First-principles data

1. CaCH2O3Cl (C2/m), +2% biaxial strain in the (001) plane: LDA (remark: doubtful) m_e* 2.67 m_0
2. GaAlAsSb (R3m): r2SCAN (remark: doubtful) m_e* 0.22 m_0
3. SbTaF₈ (P2/m): LDA m_e* 1.08 m_0
4. Sn2SSe3, sheet: PW91 m_e* 0.32 m_0
5. PZO (PbZrO₃) (Pnma): PBE m_e* 0.39 m_0
6. lutetium scandate (LuScO₃) (P3m1): WC m_e* 1.00 m_0
7. WMo₃Se₃Te₅ (P3m1): r²SCAN+rVV10 m_e* 0.66 m_0
8. NaLiTaNbO6 (R3), +1.5% biaxial strain in the (0001) plane: PBE m_e* 1.15 m_0
9. AlGaO3 (R3c), +3.6% biaxial strain in the (0001) plane, other dimensions held: WC m_e* 0.30 m_0
10. Zr₃Cl₄F₂, two-dimensional (2D) nanosheet, uniaxial strain ε_yy = -0.75%, y in-plane and ⊥ shortest lattice vector: PW91 (remark: doubtful) m_e* 1.05 m_0
11. ZrSiC₂ (P3m1): PBEsol m_e* 0.54 m_0
12. Te₂Ta₂Se₉ (Fdd2): PBE m_e* 0.81 m_0
13. Zn₆S₅Se (P3m1): PBEsol m_e* 0.16 m_0
14. strontium lanthanum gallate (SrLaGaO₄) (I4mm), -0.75% isotropic strain within the (110) plane: PBEsol m_e* 0.63 m_0
15. SiO2 (Fd-3m), at 1.5 GPa: MS2 m_e* 0.59 m_0 [observed: SiO2 (amorphous): electron mass 0.5 m_e (film, tunnelling effective mass, thermally grown thin oxide, Fowler-Nordheim tunnelling)]
16. Hf2TiO6 (P-3m1): PBEsol m_e* 1.83 m_0
17. HfTiSe4 (Pc): LAK m_e* 0.85 m_0
18. InGaS₂Te (Imm2): r2SCAN m_e* 0.25 m_0
19. Zn₆Te₅Se (P31m): r2SCAN m_e* 0.13 m_0
20. Cs₄HfTiCl₁₂ (R3̄m): PBEsol (remark: doubtful) m_e* 4.20 m_0
21. Sc3InN4 (Cmmm), +1.2% biaxial strain in the (001) plane: GLLB-SC m_e* 0.41 m_0
22. B₄PN₃ (P4̄3m): PBEsol m_e* 0.39 m_0
23. In₃GaTe₂Se₂, two-dimensional (2D) nanosheet, uniaxial strain ε_yy = -1%, y in-plane and ⊥ shortest lattice vector: PBE+D3 m_e* 0.20 m_0
24. Ca₂LuTaO₆ (P4/mmm): r²SCAN+D3(BJ) (remark: doubtful) m_e* 0.48 m_0
25. LaSi2NbO8 (I-4m2): PBEsol (remark: doubtful) m_e* 5.66 m_0
26. alpha-silicon nitride: PBE m_e* 0.71 m_0 [observed: Si3N4 (amorphous): electron mass 0.5 m_e (film, approximate value)]
27. W₄Se₇Te (P3m1): PBE+D3(BJ) m_e* 0.49 m_0
28. Na₂BiSbO₆ (R3), -1% isotropic strain within the (0001) plane: PBE m_e* 0.43 m_0
29. La2ScAlO6 (P4/mmm): PBE m_e* 0.64 m_0
30. BST50 (BaSrTi₂O₆) (Cm), -1.6% isotropic strain within the (010) plane: PBEsol m_e* 0.68 m_0
31. HfZr₃O₈ (Amm2), -0.5% isotropic strain within the (010) plane: r2SCAN m_e* 0.86 m_0
32. Sr₄ZrHf₃O₁₂ (Pmmm), at 2 GPa: mBJ m_e* 0.68 m_0